At the r²SCAN+U level, CaTi2O4 [Pmmn] shows a shear modulus μ of 64.5 GPa, a modulus of elasticity of 165 GPa, a ν of 0.28, a density of 3.79 g cm⁻³, a bulk modulus (K) of 125 GPa and a universal elastic anisotropy index of 0.90.

According to r²SCAN, TiVP2 [P-3m1] (remark: metallic, and in good metals electrons carry most of the heat) has a B/G of 1.40, a compressional wave velocity of 7.46 km/s, a shear wave velocity of 4.51 km/s, an average sound velocity of 4.98 km/s, a T_Debye of 600 K and a theoretical minimum κL of 1.5 W/mK.

At the r²SCAN+U level, Ag2CoPdF6 [P-1] shows a Vzz at the Ag nucleus of -5.93 ×10²¹ V/m², a quadrupole asymmetry parameter for silver of 0.25, a Vzz at the Co nucleus of 8.65 ×10²¹ V/m², a quadrupole asymmetry parameter for cobalt of 0.84, a size of the Co NMR quadrupolar coupling CQ of 87.8 MHz and a Co NQR frequency ν_NQR (highest line) of 17.4 MHz.

According to r²SCAN + spin-orbit coupling, Ba2ZnF6 [P2_1/c] has a valence-band spin splitting Δv of 0.00 meV, a spin-splitting parameter α of the valence band of 0.00 eV Å, a CB spin splitting of 0.00 meV and a spin-splitting coefficient αCB of 0.00 eV Å.

At the r²SCAN+U level, Ra2CuHgO4 [P4/mmm] shows an unsigned on-site spin magnetic moment (Cu, w/ SOC) of 0.56 Bohr magnetons.

At the r²SCAN+rVV10 level, C8H14K2O12 [P2_1/c] shows a B/G of 1.83, a compressional wave velocity of 4.56 km/s, a shear wave velocity of 2.56 km/s, an average sound velocity of 2.85 km/s, a T_Debye of 400 K and a theoretical minimum κL of 1.2 W/mK.

At the r²SCAN+rVV10 level, AgCuZrTe3 [C2/m] shows a computed bandgap energy of 0.38 eV.

According to r²SCAN, MgZr2Cu3 [P-3m1] has a V/N of 16.5 Å³ per atom.

At the r²SCAN+rVV10 level, C8H8N2O4S2 [P-1] shows an energy offset between the first and second valence bands of 0.10 eV.

At the r²SCAN level, Ba8In3 [P-1] shows an average QTAIM charge of Ba of 0.88 e and an average QTAIM charge of In of -2.34 e.

At the r²SCAN+rVV10 level, RbBeSbTe3 [P2_1/m] shows a Vzz at the Rb nucleus of -1.93 ×10²¹ V/m², a quadrupole asymmetry parameter for rubidium of 0.77, a size of the Rb NMR quadrupolar coupling CQ of 6.23 MHz, a Rb NQR frequency ν_NQR (highest line) of 3.41 MHz, a Vzz at the Be nucleus of -0.102 ×10²¹ V/m² and a quadrupole asymmetry parameter for beryllium of 0.50.

At the r²SCAN+rVV10 level, La3SnO [C2/m] shows a n(La 5d) per atom summed over filled states of 1.9, an occupied La 5d band center relative to the Fermi level of -1.90 eV, a n(La 4f) per atom summed over filled states of 0.2, an occupied La 4f band center relative to the Fermi level of -2.09 eV, a n(Sn 5s) per atom summed over filled states of 1.4 and an occupied Sn 5s band center relative to the Fermi level of -7.09 eV.

According to r²SCAN+U shifted to the HSE06 gap, Mn2CrNpO8 [Cmm2] has an a-axis refractive index at 589 nm of 2.90, a real part of the refractive index for E ∥ b at 589 nm of 2.73 and a refractive index at 589 nm for light polarized along c of 2.46.

At the r²SCAN level, CaGa2S4 [P21/c] shows an electron mass 7° off the [101] direction of 0.60 m_e, an electron mass 11° off the [10−1] direction of 0.71 m_e and an electron effective mass me* along the b direction of 8.2 m_e.

According to r²SCAN, FeCo2 [P2/m] has a 3d-projected local density of states at the Fermi level per eV per iron atom of 0.42 and a 3d-projected local density of states at the Fermi level per eV per cobalt atom of 0.70.

According to r²SCAN, Pd4CuIn [C2/m] has an unscreened Drude plasma energy of 6.07 eV, a lowest unscreened intraband plasma energy over electric-field directions of 5.82 eV, a LSPR quality factor −ε′/ε″ (λ = 633 nm) of 0.45, a solar absorptance αs (opaque) of 34 %, a daylight transmission at 10 nm thickness of 30 % and a hyperbolic bandwidth of 0.00 eV.

According to r²SCAN, Ca3PtGa3Sn2 [P-62m] has a Pt–Ga nearest-neighbor distance of 2.75 angstrom, a Ga–Sn nearest-neighbor distance of 2.90 angstrom and a Ca–Pt nearest-neighbor distance of 2.94 angstrom.

According to r²SCAN, VMnCoAl [P4mm] has a V–Mn nearest-neighbor distance of 2.40 angstrom and a Co–Al nearest-neighbor distance of 2.48 angstrom.

According to r²SCAN, Sc5ZrAu4 [P4/mmm] has a wavelength of the dip in R(λ) of 430 nm and a reflectance at the dip minimum of 33 %.

At the r²SCAN+rVV10 level, ScNpCl6 [C2/m] shows a site-resolved magnetic moment (Np) of 3.67 Bohr magnetons.

At the r²SCAN+rVV10 level, C16H14N4O5 [P-1] shows a H–O nearest-neighbor distance of 0.99 angstrom, a H–N nearest-neighbor distance of 1.02 angstrom, a C–H nearest-neighbor distance of 1.08 angstrom, a C–O nearest-neighbor distance of 1.22 angstrom, a C–N nearest-neighbor distance of 1.32 angstrom and a nearest-neighbour spacing d(C–C) of 1.38 angstrom.

At the r²SCAN level, BeZnSi2As4 [I-4] shows an energy offset between the first and second valence bands of 0.00 eV.

At the r²SCAN level, CsLi2(SH)3 [P2_1/m] shows a bulk modulus K of 14 GPa.

According to r²SCAN, Ag2Zn5 [R-3m] has an Ag–Zn nearest-neighbor distance of 2.60 angstrom and a nearest-neighbour spacing d(Zn–Zn) of 2.65 angstrom.